Computed values

ZrInTe [I4/mmm] | DFT (r2SCAN) | formation energy: -0.69 eV atom⁻¹
monoclinic La4Se3SO4 [Cm, No. 8] | DFT (PBEsol) | formation energy: -2.68 eV atom⁻¹
rhombohedral BaCu4As2 [R-3m, No. 166] | DFT (r2SCAN) | formation energy: -0.40 eV atom⁻¹
monoclinic CuGeSiP3 [Cm, No. 8] | DFT (LDA) (remark: doubtful: it includes the strain energy of another functional's geometry) | formation energy: -0.18 eV atom⁻¹
Ge2SbPTe6 [Pm] | hybrid DFT (HSE06) (remark: doubtful: it includes the strain energy of another functional's geometry) | formation energy: 0.05 eV atom⁻¹
rhombohedral ScHfN2 [R-3m, No. 166] | r²SCAN+SOC (remark: doubtful: it includes the strain energy of another functional's geometry) | formation energy: -2.12 eV atom⁻¹
orthorhombic Nb3Ge [Cmcm, No. 63] | DFT (r2SCAN) | formation energy: -0.30 eV atom⁻¹
tetragonal In3Al2Sb5 [I-4m2, No. 119] | r²SCAN+D3(BJ) | formation energy: -0.21 eV atom⁻¹
rhombohedral ZnInAsTe [R3m, No. 160] | hybrid DFT (HSE06) | formation energy: -0.48 eV atom⁻¹
BaN6 [P21/m] | LAK (remark: doubtful: it includes the strain energy of another functional's geometry) | formation energy: -0.30 eV atom⁻¹; vs experiment: formation enthalpy = -22.2 kJ/mol (298 K)
Sr3GeN3 [R-3] | DFT (r2SCAN) | formation energy: -0.84 eV atom⁻¹
monoclinic MgOsO4 [P2/c, No. 13] | SOGGA (remark: doubtful: it includes the strain energy of another functional's geometry) | formation energy: -1.53 eV atom⁻¹